solid C10H24Cl2GeN6 (SMILES CN(C)C(=[N][Ge]([Cl])([Cl])[N]=C(N(C)C)N(C)C)N(C)C), molecular solid crystallizing in P21/c, primitive cell containing 4 formula units by rev-vdW-DF2 (remark: this method missed its lab check on differences between like compounds; melting and decomposition are ignored; this functional's sublimation energies depend on the pseudopotentials) -> log10 of the vapor pressure in Pa (25 °C) -6.1, log10 of the vapor pressure in Pa (125 °C) -0.1, log10 of the vapor pressure in Pa (175 °C) 1.9, log10 of the vapor pressure in Pa (225 °C) 3.5, sublimation temperature at a vapor pressure of 1 Torr 455 K